Calculated properties

compound & system & theory & remark & activation barrier with respect to the separately adsorbed reactants [eV] \\
\hline
reaction Rh(acac)3* + O* → Rh(CH3C(O)CHC(CH2)O)(acac)2* + OH* on Rh(211) precovered with 5.6 O per nm² & 1.78 nm² cell, acac: acetylacetonate & rev-vdW-DF2 & this method missed its lab check on clean surfaces' barriers; the layer rearranges into a higher form than its reference, and a lower one may exist & 1.16 \\
Hf(NH2)F2* + H* → Hf(NH2)F* + HF* step on the (100) surface of HfN with mixed Hf/N termination & - & RPBE//rev-vdW-DF2 & freeing the products takes more than this barrier; only an estimate, as no saddle converged; a reactant or product has no intact minimum & 2.74 \\
reaction MoCl4* + H* → MoCl3* + HCl* on Si-terminated Mo5Si3(110) & - & r2SCAN+rVV10//rev-vdW-DF2 & the same calculation in rev-vdW-DF2 missed its lab check; a bond is so stretched that an adsorbate may be little more than its pieces; the barrier may be far too high, as the path may not begin at the reactant's lowest pose; the path may not begin at the reactant's pose; only an estimate, as no saddle converged; further bonds break past the saddle & 2.28 \\
the reaction AlI3* + NiCl2* → AlClI3* + NiCl* on Al-terminated NiAl(100) & - & rev-vdW-DF2 & this method missed its lab check; close to its periodic image, so may depend on the cell's size; further bonds break past the saddle & 0.48 \\